Computed values

Formula  Symmetry  Method  B0 [GPa]
Ni3InSn2  P6/mmm  r²SCAN  125
MnFeGa  P3m1  r²SCAN  139